Simulation summary

At the SevenNet-0 (machine-learned potential) level, monoclinic In₄BN₂As₃ (Cm) shows a volume of 20.9 A^3/atom.